DFT results

r²SCAN gives the (Ga$_\text{As}$–Li$_\text{i}$) defect complex in zinc-blende GaAs (charge 0, Cs but nearly C3v symmetry, atom: the defect's Li, with 7 Ga and 3 As as neighbours) (remark: a nearby empty level may soften the modes too much) an ω$_E$ (stiffest axis, all other atoms clamped) of 381 cm-1, an Einstein-oscillator wavenumber ν̃_E for one atom vibrating along its second-stiffest axis in an otherwise rigid lattice of 347 cm-1 and an Einstein wavenumber along the softest principal axis (all other atoms fixed) of 342 cm-1.
r²SCAN gives C on O's site next to Zn on Al's site in alpha-Al2O3 in R-3c (charge +1, C1 symmetry, atom: the defect's C, with 2 O, 1 Zn and 2 Al as neighbours) an ω$_E$ (stiffest axis, all other atoms clamped) of 802 cm-1, an Einstein-oscillator wavenumber ν̃_E for one atom vibrating along its second-stiffest axis in an otherwise rigid lattice of 703 cm-1 and an Einstein wavenumber along the softest principal axis (all other atoms fixed) of 567 cm-1.
r²SCAN gives the (C$_\text{i}$–C$_\text{i}$) defect complex in C in Fd-3m (charge 0, C1 symmetry, atom: the defect's C with the shorter distance to its nearest C, with 3 C as neighbours) (remark: the defect has a further local mode, which wasn't calculated) an ω$_E$ (stiffest axis, all other atoms clamped) of 1577 cm-1, an Einstein-oscillator wavenumber ν̃_E for one atom vibrating along its second-stiffest axis in an otherwise rigid lattice of 1462 cm-1 and an Einstein wavenumber along the softest principal axis (all other atoms fixed) of 708 cm-1.
RPBE at r2SCAN's lattice gives the (Al$_\text{Sc}$–F$_\text{O}$) defect complex in cubic Sc$_2$O$_3$ in Ia-3 (charge -1, C1 symmetry, atom: the defect's Al, with 5 O and 1 F as neighbours) an Einstein frequency along the stiffest axis (all other atoms fixed, 80-site supercell, single k-point) of 435 cm-1.